Computed values

Task: estimate the HSE06 result for a 2D sheet of ordered SnMg0.5Cd0.5O2 (remark: doubtful: it includes the strain energy of another functional's geometry).
Answer: enthalpy of mixing from the two-dimensional end members SnCdO2 and SnMgO2 of the same structure type -0.296 meV atom⁻¹